DFT results

According to PBEsol + spin-orbit coupling, AgAuZn2 (space group Fm-3m) has a (1/ρ)(dρ/dT) at 300 K of 0.34 % per K, a ρ(77 K) of 1.6 micro-ohm cm, a resistivity of a 8 nm nanowire along the most favorable of the three axes at 300 K of 18 micro-ohm cm, a current-weighted MFP at 300 K of 13 nm, a Drude relaxation time at 300 K of 8.4 fs and an electronic thermal conductivity κ_e at 300 K estimated using the Wiedemann-Franz law of 100 W/m-K.
At the PBEsol + spin-orbit coupling level, cubic ScRhSb (space group F-43m) shows a (1/ρ)(dρ/dT) at 300 K of 0.36 % per K, a ρ(77 K) of 4.5 micro-ohm cm, a resistivity of a 8 nm nanowire along the most favorable of the three axes at 300 K of 45 micro-ohm cm, a current-weighted MFP at 300 K of 4.5 nm, a Drude relaxation time at 300 K of 9.4 fs and an electronic thermal conductivity κ_e at 300 K estimated using the Wiedemann-Franz law of 25 W/m-K.